First-principles data

With rev-vdW-DF2, we obtain for the reaction Mo(NH)Br3* → MoNBr3* + H* on Mo/N-terminated β-Mo2N(001) (remark: this method missed its lab check; the program warned about an electronic state) an activation barrier from the adsorbed reactant of 1.00 eV. Calculations on pyrrole adsorbed on bare RuO2(110) (molecular adsorption, coverage 0.85 nm⁻²) with vdW-DF2 yield a shortest bond from adsorbate C to surface O of 1.39 Å. With HSE06-D3(BJ)//r2SCAN+rVV10, we obtain for the reaction Hf(acac)2* + F* + Hacac(g) → Hf(acac)3* + HF(g) at a top Hf atom (originally bonded to already come out onto the surface, 6.3 Å from its site, and has 6 F) on fluorinated (-111) surface of monoclinic HfO$_2$ with 18.3 F atoms per nm² (rebuilt surface, 1.31 nm² simulation cell) (remark: not checked against measurements; crowded by its periodic images; the surface has many rebuilt forms, and lower ones may exist; the surface is metastable, as it has a lower form) a reaction energy of the ligand's uptake of -0.15 eV. With r2SCAN+rVV10, we obtain for Hf$_{0.5}$Zr$_{0.5}$O$_2$:La (Pca2₁, 18.8% cation-site substitution, 4.69% of O sites vacant for charge balance) (fully relaxed, single Hf$_{13}$Zr$_{13}$La$_6$O$_{61}$ SQS) (remark: not checked against measurements; the polar phase is strongly distorted) a Hill bulk modulus of 193 GPa and a Hill shear modulus of 79 GPa. Calculations on yttrium-doped wurtzite ZnO (8.33% of the cation sites) with 4.17% compensating cation vacancies (cell and ions relaxed to zero stress, one Zn$_{42}$Y$_4$O$_{48}$ SQS cell, single ferroelectric domain) with LDA (remark: not checked against measurements) yield an elastic constant C11 of 155 GPa, an elastic constant C12 of 99 GPa, an elastic constant C13 of 94 GPa, an elastic constant C33 of 195 GPa and an elastic constant C44 of 34 GPa. With HSE06, we obtain for InIrLi$_2$ (F-43m, No. 216) (r²SCAN geometry) a product ρλ of resistivity and mean free path (constant mean free path) of 11.3 ×10⁻¹⁶ Ω m². Calculations on a germanium vacancy close to the interface between SiO$_2$ and Si$_{0.75}$Ge$_{0.25}$(001) strained to the Si lattice constant (0.5 Å from interface 1 on the Si$_{0.75}$Ge$_{0.25}$ side, at a site with 1 Ge and 3 Si nearest neighbours) with HSE06 (remark: one site in one model; shallow levels aren't counted; includes a wider rearrangement of the stack) yield a stable charge across the gap of Si0.75Ge0.25 of 0.00 e. Calculations on polar orthorhombic (Pca21) HfO2 with W on 6.25% of the cation sites and compensating vacancies on 3.12% of the cation sites (stress-free, one quasi-random Hf29W2O64 cell, single domain, axis 1 the long one and 3 along the polarization as counted from fluorite) with r²SCAN (remark: not checked against measurements) yield a piezoelectric constant d33 of -3.1 pm/V, a piezoelectric constant d31 of -11.4 pm/V, a piezoelectric constant d32 of -2.4 pm/V, a piezoelectric constant d15 of -6.6 pm/V, a piezoelectric constant d24 of 4.2 pm/V and a piezoelectric constant d33,f of a clamped film (along c) of -5.89 pm/V.